Calculated properties

Calculations on the removal of one surface atom as SiF(g) on Si(111), with one H on each top Si atom, after replacing 7.8 H per nm² by F (1.15 nm² cell) with rev-vdW-DF2//r2SCAN+rVV10 (remark: not checked against measurements; an upper bound) yield a removal energy (at the easiest site found, with any ligands taken from the surface) of 5.43 eV.
Calculations on N2 as a molecular interstitial in an amorphous oxide with cation composition Ga:Zn = 1:1 (relative to gas-phase N2 with the Fermi level at the bottom of the conduction band, in the configuration beside a void that for defect charge 0 is molecular N2, one nitrogen atom bonded to no metal and the other to zinc at 2.21 Å) with r2SCAN meta-GGA (remark: a learned potential made the glass; not checked against measurements; without dispersion; one site in one model) yield a formation energy (charge 0) of 0.58 eV.